DFT results

Formula  Symmetry  Case  Method  Remark  Result  observed
ordered Hf0.5Zr0.5N  P4/nmm  substitutional tin impurity at the hafnium site (site 1 of 2), 25% Sn  PBE+SOC  -  DOS within ~0.4 eV of EF 0.276 states/eV per atom  -
GeCr2SiTe6  R3  sheet, 2 layers  HSEsol  -  net magnetic moment μ 0.60 μ_B/atom  -
CoPdNi  I4mm  (110) surface plane, 7.3 Å film  EAM (force field)  -  surface formation energy 1.77 J m⁻²  -
beta-Bi2Pd  -  (100) surface plane, 5.0 Å film  GGA-PBE  -  workfunction 3.97 eV  -
Y2In2AlGa3O12  R3  -  r2SCAN meta-GGA  doubtful: it includes the strain energy of another functional's geometry  energy of mixing ΔE_mix (reference states: YInGa2O6 and YInAl2O6, both in space group R3) -0.600 meV atom⁻¹  -
SnSi5  P3m1  substitutional indium impurity at the tin site, 1 in 4  GGA-PBEsol  -  lattice constant a 3.944 Å; cell parameter along the c axis 9.841 Å; mean distance between the dopant and its 4 nearest neighbours 2.528 Å; volumetric strain based on volume per atom -0.393 %  -
wurtzite gallium nitride  -  (11-20) surface plane, 14.3 Å film  GGA-PBEsol  -  ionisation energy 5.93 eV  GaN (P63mc): ionisation energy 7.5 eV (p-type; sum of electron affinity and band gap)
ordered SnS0.5Se0.5  -  ultrathin sheet  DFT-LDA  doubtful  ionisation energy 4.57 eV  -
ordered Hf0.5Ti0.5O2  I-4m2  (100) surface plane, 3.9 Å film  PBE+U  doubtful: it includes the strain energy of another functional's geometry  surface formation energy 0.77 J m⁻²  -
InGaAlN3  P21  (100) surface, 9.8 Å film  SevenNet-l3i5 (machine-learned potential)  -  surface formation energy 1.42 J m⁻²  -
D019 Mg0.75Cd0.25  -  (0001) surface plane, 5.1 Å film  GGA-PBE  doubtful  N(EF) 0.469 states/eV per atom  -
HfNi2Si2  I4/mmm  -  GGA-PBEsol  -  DOS within ~0.2 eV of EF 0.520 states/eV per atom  -
PtNiSi2  Pm  substitutional germanium impurity at the silicon site (next to 2 Ni, 4 Pt and 5 Si), 16.7% Ge  r2SCAN meta-GGA  -  lattice constant a 4.868 Å; cell parameter along the b axis 3.327 Å; cell parameter along the c axis 9.840 Å; mean distance between the dopant and its 11 nearest neighbours 2.726 Å; volumetric strain based on volume per atom 1.937 %  -
BiInSe2Te  R3m  ultrathin sheet, 1 layer  optB86b-vdW  -  theoretical direct band gap 0.420 eV  -
LiLa5Si4  Amm2  -  MACE-MPA-0 (machine-learned potential)  -  ΔHf -0.53 eV/atom  -
CoNi3Si8  C2/m  neutral vacant silicon site (site 1 of 4), 36-atom cell  GGA-PBE  -  average outward movement of the atoms coordinating the defect site 0.040 Å; largest displacement of a host atom 0.064 Å  -
CsCl-type SrCd  -  (110) surface plane, 14.0 Å film  GGA-PBEsol  -  DOS within ~0.2 eV of EF 0.746 states/eV per atom  -
Nb2W2MoS10  -  substitutional arsenic impurity at the sulfur site (site 4 of 5) in a sheet, 1 in 20  r2SCAN meta-GGA  -  substitutional energy 2.19 eV  -
AuIn  P4/mmm  (110) surface plane, 8.0 Å film  GGA-PBE  -  DOS within ~0.2 eV of EF 0.321 states/eV per atom  -
aluminum nitride  Fm-3m  (001) surface plane, 10.1 Å film  GGA-PBEsol  -  ionisation energy 4.86 eV  AlN (P63mc): ionisation energy 9.5 eV (air-exposed epitaxial film, unchanged after sputter and anneal, synchrotron ARUPS)
Ta4NbMoC6  Cm  -  GGA-PBEsol  -  theoretical energy gap 0.00 eV  -
Sr4Bi2O  I4/mmm  (100) surface plane, 5.1 Å film  MACE-MPA-0+D3(BJ) (machine-learned potential)  -  surface formation energy 0.73 J m⁻²  -
TaIrS4  Pmn21  sheet, 2 layers  PBE0@PBE  doubtful: the step to a band edge, which was taken from another method's bands, may not hold here  theoretical energy gap 1.75 eV  -
BaSnF4  P4/nmm  sheet, 2 layers  HSE06@PBE  -  conduction band minimum below the vacuum level 1.93 eV  -